Task: estimate the PBEsol result for ordered Mg<sub>0.5</sub>Zn<sub>0.5</sub>Se in R3m.
Answer: formation energy -0.9 eV/atom

Task: estimate the PBE result for Ba3 O9 Sn2 Zr1 in P-3m1 (remark: doubtful: it includes the strain energy of another functional's geometry).
Answer: formation energy -2.6 eV/atom